Simulation summary

CaPd2Bi (space group Fm-3m) by r2SCAN → interband contribution to ε2 at 0.5 eV 28, interband contribution to ε2 at 0.75 eV 13, interband contribution to ε2 at 1 eV 11, interband contribution to ε2 at 1.25 eV 7.7, interband contribution to ε2 at 1.5 eV 8.3, interband contribution to ε2 at 2 eV 26
Sc6Rh5Ag (space group Immm) by r2SCAN → interband contribution to ε2 at 0.5 eV 123, interband contribution to ε2 at 0.75 eV 46, interband contribution to ε2 at 1 eV 25, interband contribution to ε2 at 1.25 eV 17, interband contribution to ε2 at 1.5 eV 13, interband contribution to ε2 at 2 eV 9.4
Ti3Mo2Zn (space group Cmmm) by r2SCAN → interband contribution to ε2 at 3 eV 19, interband contribution to ε2 at 5 eV 10
Ca2MgPtAl3Ge2 (space group Amm2) by r2SCAN → interband contribution to ε2 at 0.5 eV 9.6, interband contribution to ε2 at 0.75 eV 12, interband contribution to ε2 at 1 eV 9.6, interband contribution to ε2 at 1.25 eV 14, interband contribution to ε2 at 1.5 eV 21, interband contribution to ε2 at 2 eV 27
ScAg3 (space group Pmmn) by r2SCAN → interband contribution to ε2 at 3 eV 8.2, interband contribution to ε2 at 5 eV 5.4
Co2Sb3Te (space group Pm) by r2SCAN → interband contribution to ε2 at 3 eV 26, interband contribution to ε2 at 5 eV 8.8
NaTeBr4 (space group Cccm) by r²SCAN+rVV10 → interband contribution to ε2 at 3 eV 1.7, interband contribution to ε2 at 5 eV 2.5
LaAu3Si2 (space group C2/m) by r2SCAN → interband contribution to ε2 at 0.5 eV 66, interband contribution to ε2 at 0.75 eV 39, interband contribution to ε2 at 1 eV 31, interband contribution to ε2 at 1.25 eV 27, interband contribution to ε2 at 1.5 eV 24, interband contribution to ε2 at 2 eV 19
VNi15Si4 (space group P4/mmm) by r2SCAN → interband contribution to ε2 at 0.5 eV 34, interband contribution to ε2 at 0.75 eV 49, interband contribution to ε2 at 1 eV 58, interband contribution to ε2 at 1.25 eV 65, interband contribution to ε2 at 1.5 eV 56, interband contribution to ε2 at 2 eV 32
Mg2Ir2Ge (space group P4/mbm) by r2SCAN → interband contribution to ε2 at 3 eV 12, interband contribution to ε2 at 5 eV 9.4
Y2IrAu3Al4 (space group P-4m2) by r2SCAN → interband contribution to ε2 at 0.5 eV 76, interband contribution to ε2 at 0.75 eV 50, interband contribution to ε2 at 1 eV 34, interband contribution to ε2 at 1.25 eV 23, interband contribution to ε2 at 1.5 eV 17, interband contribution to ε2 at 2 eV 12
CaLaC4 (space group C2/m) by r2SCAN → interband contribution to ε2 at 0.5 eV 3.2, interband contribution to ε2 at 0.75 eV 18, interband contribution to ε2 at 1 eV 4.1, interband contribution to ε2 at 1.25 eV 1.7, interband contribution to ε2 at 1.5 eV 0.90, interband contribution to ε2 at 2 eV 0.32